DFT results

## GaAs(001)–NiSi₂ interface
r²SCAN with HSE06 band edges results
remark: this method failed a lab check: a barrier's change between two contacts on one III–V crystal; this method failed a lab check: a barrier's change between two nitrides or other such compounds on Si or Ge
ΦBn: 0.902 eV
ΦBp: 0.324 eV

## Fm-3m Al(100) on Pmmm KAuO2(010)
r²SCAN+rVV10 with HSE06 band edges results
remark: this method failed a lab check: a barrier's change between two metals on one substrate
ΦBn: 1.96 eV
ΦBp: 0.944 eV

## ZnTe(110)–TiN interface
r²SCAN with HSE06 band edges results
remark: this method failed a lab check: a barrier's change between two contacts on one III–V crystal; this method failed a lab check: a barrier's change between two nitrides or other such compounds on Si or Ge
ΦBn: 1.47 eV
ΦBp: 0.484 eV

## TaTe₄(100)/MgO(100) interface
r²SCAN+rVV10 with HSE06 band edges results
remark: this method failed a lab check: a barrier's change between two metals on one substrate
ΦBn: 5.19 eV
ΦBp: 1.50 eV